* alpha-Al₂O₃, Al-site Zr, q = +1: r2SCAN on-site force constant of Zr (softest direction) 24.3 eV/Å², on-site force constant of Zr (intermediate direction) 35.7 eV/Å², on-site force constant of Zr (stiffest direction) 35.7 eV/Å²
* alpha-Ga2O3 (R-3c), Zr on Ga's site, charge +1: HSE06 on-site force constant of Zr (softest direction) 22.9 eV/Å², on-site force constant of Zr (intermediate direction) 28.4 eV/Å², on-site force constant of Zr (stiffest direction) 28.4 eV/Å²